Computed values

r²SCAN gives anatase TiO2 (I41/amd) with H on 3.12% of the O sites (1.8×10²¹ cm⁻³) (periodic array of neutral dopants, at the undoped r2SCAN lattice, site symmetry mm2) (remark: not checked against measurements) a mean nearest-neighbour distance of hydrogen of 2.023 angstrom, a min. NN distance of H of 1.986 angstrom, a largest first-shell H–neighbor separation of 2.098 angstrom, a distance of H from the ideal lattice position of 0.01 angstrom and a mean bond distance between the atom to be replaced and its first neighbours in the perfect host crystal of 1.951 angstrom.